DD-PBE0 on HSE06 geometries run on zinc-blende InP (space group F-43m), In on P's site, charge +2, spin 1, about C3v symmetry, nucleus: In with 4 P at 2.54 to 2.57 Å, 6.49 Å from the atom with the most spin, mean of 6 alike (remark: the ground state is unsure) finished: spin density integrated over the atom's Voronoi cell = 0.013 electrons
r²SCAN on HSE06 geometries run on ordered Hf0.5Zr0.5O2 (space group Pc), Sc_Hf-C_O pair, polar orthorhombic phase, Hf and Zr in alternate (001) planes, charge +2, spin 1/2, on the O site with 1 Hf and 2 Zr at a mean 2.11 Å, about C1 symmetry, nucleus: Zr with 7 O at 2.09 to 2.26 Å, 3.21 Å from the atom with the most spin finished: spin density integrated over the atom's Voronoi cell = 0.010 electrons
HSE06 run on elemental silicon, H_i-Se_Si pair, charge 0, spin 1/2, about C3v symmetry, nucleus: Si with 4 Si at 2.35 to 2.36 Å, 3.86 Å from the atom with the most spin, mean of 3 alike (remark: the cell is far too small for this state) finished: spin density integrated over the atom's Voronoi cell = 0.010 electrons, s-orbital spin population in the atom's PAW sphere = 0.002 electrons, local p-channel spin population (PAW-sphere projection) = 0.001 electrons
PBEsol on HSE06 geometries run on β-trisilicon tetranitride, point defect Bi_Si, charge 0, spin 1/2, about Cs symmetry, nucleus: Si with 4 N at 1.69 to 1.76 Å, 3.97 Å from the atom with the most spin (remark: this charge is never the stable one) finished: spin density integrated over the atom's Voronoi cell = 0.006 electrons
r²SCAN on HSE06 geometries run on m-zirconium(IV) oxide, point defect Mn_Zr, charge -2, spin 5/2, about C1 symmetry, nucleus: Mn with 7 O at 2.09 to 2.45 Å, part of the defect and with the most spin finished: spin density integrated over the atom's Voronoi cell = 4.612 electrons
PBEsol on HSE06 geometries run on hafnon (hafnium(IV) silicate), point defect Y_Hf, charge 0, spin 1/2, about C1 symmetry, nucleus: Hf with 8 O at 2.04 to 2.29 Å, 2.11 Å from the atom with the most spin (remark: the defect's images may have set the spin's place) finished: spin density integrated over the atom's Voronoi cell = -0.008 electrons
r²SCAN on HSE06 geometries run on 4H-carborundum (space group P6_3mc), point defect Be_Si, 4H polytype, charge 0, spin 1, on the hexagonal site of Si, about Cs symmetry, nucleus: Si with 4 C at 1.87 to 1.89 Å, 1.87 Å from the atom with the most spin, mean of 2 alike finished: spin density integrated over the atom's Voronoi cell = -0.001 electrons
PBEsol on HSE06 geometries run on rutile (titanium(IV) oxide), point defect Cr_Ti, charge +1, spin 1/2, about C1 symmetry, nucleus: Ti with 6 O at 1.90 to 2.01 Å, 2.94 Å from the atom with the most spin finished: spin density integrated over the atom's Voronoi cell = 0.009 electrons
r²SCAN on HSE06 geometries run on diamond (carbon), point defect Hf_C, charge +1, spin 1/2, about Cs symmetry, nucleus: C with 4 C at 1.51 to 1.55 Å, 2.19 Å from the atom with the most spin, mean of 2 alike finished: spin density integrated over the atom's Voronoi cell = 0.014 electrons
DD-PBE0 on HSE06 geometries run on alpha-quartz SiO2 (space group P3221), C on O's site next to interstitial Na, charge 0, spin 1/2, about C1 symmetry, nucleus: Si with 3 O at 1.61 to 1.64 Å and 1 C at 1.82 Å, 1.82 Å from the atom with the most spin finished: spin density integrated over the atom's Voronoi cell = 0.016 electrons
r²SCAN on HSE06 geometries run on rutile tin(IV) oxide, point defect Mo_Sn, charge 0, spin 1, about C2h symmetry, nucleus: Sn with 6 O at 2.06 to 2.09 Å, 3.72 Å from the atom with the most spin, mean of 4 alike finished: spin density integrated over the atom's Voronoi cell = 0.006 electrons
HSE06 run on indium gallium zinc oxide (space group P2/m), point defect Co_Ga, Ga and Zn ordered in rows, charge -1, spin 3/2, about Cs symmetry, nucleus: Ga with 5 O at 1.85 to 2.20 Å, 3.31 Å from the atom with the most spin, mean of 2 alike finished: spin density integrated over the atom's Voronoi cell = 0.003 electrons, s-orbital spin population in the atom's PAW sphere = 0.001 electrons, local p-channel spin population (PAW-sphere projection) = 0.001 electrons, integrated d spin density inside the atomic PAW sphere = 0.001 electrons
r²SCAN on HSE06 geometries run on aluminium nitride, Sc_Al-O_N pair, charge 0, spin 1/2, about C1 symmetry, nucleus: Sc with 3 N at 2.02 to 2.13 Å and 1 O at 2.14 Å, part of the defect and with the most spin finished: spin density integrated over the atom's Voronoi cell = 0.367 electrons
r²SCAN on HSE06 geometries run on monoclinic hafnium(IV) oxide, Y_Hf-W_Hf pair, charge 0, spin 1/2, about C1 symmetry, nucleus: W with 7 O at 1.92 to 2.22 Å, part of the defect and with the most spin finished: spin density integrated over the atom's Voronoi cell = 0.738 electrons
r²SCAN on HSE06 geometries run on cubic Y2O3 (space group Ia-3), Cu on Y's site, charge +1, spin 1/2, on the Y site with 6 O at a mean 2.28 Å, about C1 symmetry, nucleus: Y with 6 O at 2.21 to 2.37 Å, 2.37 Å from the atom with the most spin finished: spin density integrated over the atom's Voronoi cell = -0.005 electrons
r²SCAN on HSE06 geometries run on gallium monophosphide, point defect Cr_Ga, charge 0, spin 3/2, about C3v symmetry, nucleus: P with 4 Ga at 2.35 to 2.36 Å, 5.9 Å from the atom with the most spin, mean of 3 alike finished: spin density integrated over the atom's Voronoi cell = 0.005 electrons
r²SCAN on HSE06 geometries run on rutile germanium(IV) oxide (space group P4_2/mnm), point defect Cr_Ge, charge +1, spin 1/2, about D2h symmetry, nucleus: Ge with 6 O at 1.87 to 1.96 Å, 3.46 Å from the atom with the most spin, mean of 4 alike finished: spin density integrated over the atom's Voronoi cell = 0.003 electrons
r²SCAN on HSE06 geometries run on tetragonal SrTiO3 (space group I4/mcm), Ni on Ti's site, charge -1, spin 1/2, about C1 symmetry, nucleus: Ti with 6 O at 1.89 to 2.04 Å, 3.89 Å from the atom with the most spin (remark: some of the distortion may be the host's own) finished: spin density integrated over the atom's Voronoi cell = 0.003 electrons
HSE06 run on hexagonal lanthanum sesquioxide (space group P-3m1), Zr_La-Al_La pair, charge 0, spin 1/2, about Cs symmetry, nucleus: La with 7 O at 2.39 to 2.74 Å, 3.54 Å from the atom with the most spin, mean of 2 alike (remark: this charge is never the stable one) finished: spin density integrated over the atom's Voronoi cell = 0.043 electrons, local p-channel spin population (PAW-sphere projection) = 0.002 electrons, integrated d spin density inside the atomic PAW sphere = 0.015 electrons, atomic f spin population ρf (PAW sphere) = 0.005 electrons
PBEsol on HSE06 geometries run on wurtzite GaN (space group P63mc), Ca on Ga's site next to F on N's site, charge 0, spin 1/2, about C1 symmetry, nucleus: F with 2 Ga at 1.96 to 1.98 Å and 1 Ca at 2.18 Å, part of the defect, 2.65 Å from the atom with the most spin (remark: this charge is never the stable one) finished: spin density integrated over the atom's Voronoi cell = 0.101 electrons
DD-PBE0 on HSE06 geometries run on β-gallium sesquioxide (space group C2/m), In_Ga-Fe_Ga pair, charge 0, spin 5/2, on the Ga site with 6 O at a mean 2.00 Å and the Ga site with 6 O at a mean 2.00 Å, about C1 symmetry, nucleus: Fe with 6 O at 1.94 to 2.12 Å, part of the defect and with the most spin finished: spin density integrated over the atom's Voronoi cell = 4.319 electrons
r²SCAN on HSE06 geometries run on gallium monoarsenide, Si_As-Ga_As pair, charge +1, spin 1, about Cs symmetry, nucleus: Si with 4 Ga at 2.36 to 2.45 Å, part of the defect, 4.05 Å from the atom with the most spin (remark: the ground state is unsure) finished: spin density integrated over the atom's Voronoi cell = 0.005 electrons